the monoclinic La₅Ca(010) surface in C2/m (thickness t = 7.5 Å) was studied in PBE, where its surface energy σ equals 0.78 J/m2.

Within LDA, a sheet of SnMoS4 in Pmmn (1 layer) is found to have an E_f of -0.47 eV atom⁻¹.

Within PBE, the hexagonal TlScS₂(11-20) surface in P6₃/mmc (thickness t = 7.6 Å) is found to have a VBM depth below vacuum of 4.75 eV.

An ultrathin sheet of tetragonal CdTeMoO₆ in P-42₁m (1 layer thick) was studied in r²SCAN+D3(BJ), where its VBM depth below vacuum equals 8.31 eV.

Within LDA, I substituting for Se (site 2 of 2) in Al4TeSe2S in P3m1 (1 in 8) (remark: doubtful: the moment doesn't fit the electron count, so bands are partly filled on this k-mesh) is found to have a net spin magnetisation per cell of 0.557 Bohr magnetons and a largest local magnetic moment (spin contribution) of 0.025 Bohr magnetons.

A sheet of ZrS2 (under +1% of biaxial strain in its plane) was studied in PBE, where its VBM depth below vacuum equals 6.52 eV.

Within HSEsol, trigonal Al₂InP₃ in P3m1 is found to have a calculated band-gap energy of 1.92 eV.

V_Pt⁰ in monoclinic Pt₂CoFe₉ in P2/m (cell size N_atoms = 24) was studied in r2SCAN, where its greatest distance moved by any host atom equals 0.167 Å.

the tetragonal Ag₂Y(100) surface in I4/mmm (thickness t = 5.4 Å) was studied in PBE, where its calculated band-gap energy equals 0.00 eV.

N_O (next to 2 Mg) in orthorhombic Sn₄MgGeO₆ in Pmm2 (substitution level 1/12) was studied in optB88-vdW (remark: doubtful: it includes the strain energy of another functional's geometry), where its ΔE_sub equals 4.33 eV.

In2BPSb2 in P3m1 was studied in PBE, where its atomic volume equals 26.8 Å³/atom.

Within r2SCAN, the orthorhombic MoW₅(010) surface in Cmmm (thickness t = 8.9 Å) is found to have an average distance from each atom to its closest neighbor of 2.680 Å, an extent of the slab's atomic coordinates along the surface normal of 6.596 Å and a min. internuclear distance of 2.671 Å.

Within r²SCAN+rVV10, P_Te (site 1 of 6) in triclinic Bi₃SbTe₆ in P1 (substitution level 1/18) (remark: doubtful: it includes the strain energy of another functional's geometry) is found to have a ΔE_sub of 1.44 eV.

The (110) surface of AlN in Fm-3m (8.6 Å film) was studied in SCAN, where its surface energy σ equals 3.54 J/m2.

Within optB86b-vdW, cubic BaSnO3 in Pm-3m is found to have a calculated band-gap energy of 0.70 eV. In the lab, it shows a band gap of 3.1 eV (perovskite).

Within PBE+D3(BJ), P_Si (next to 1 C) in cubic Si₇C in P-43m (substitution level 1/28) (remark: doubtful: it includes the strain energy of another functional's geometry) is found to have a ΔE_sub of 0.18 eV.

In2SeS in P3m1 was studied in HSE06@PBE, where its calculated band-gap energy equals 1.16 eV.

Within WC, a thin (100)-oriented layer of In₄CuAg (~10 Å thick, outermost In replaced by Sn) is found to have an electron work function of 4.30 eV.

Pt in Fm-3m was studied in CHGNet 0.3.0 (machine-learned potential), where its bulk elastic modulus equals 237 GPa. Measurements on it find a bulk modulus of 282.7 GPa (fcc, 298 K, derived from single-crystal elastic constants).

Within vdW-DF-cx, Cu_Pd in pyrite-type PdSe₂ (substitution level 1/8) (remark: doubtful: it includes the strain energy of another functional's geometry) is found to have a ΔE_sub of 0.43 eV.

Within PBE+D3(BJ), an ultrathin sheet of monoclinic ZrHf₂S₅Te in Cm (1 layer thick) (remark: doubtful) is found to have a conduction band minimum below the vacuum level of 5.09 eV.

Within PBE, V_In⁰ (site 4 of 4) in rhombohedral In₄AsSb₃ in R3m (cell size N_atoms = 32) is found to have a DOS near E_F (about ±0.4 eV) of 0.296 states/eV per atom.

Within PET-MAD-S 1.6+D3(BJ) (machine-learned potential), trigonal GaIn₂SbAs₂ in P3m1 is found to have an atomic volume of 28.1 Å³/atom.

A sheet of Hf2ZrSe6 in P-31m (4 layers) was studied in LDA, where its VBM depth below vacuum equals 5.69 eV.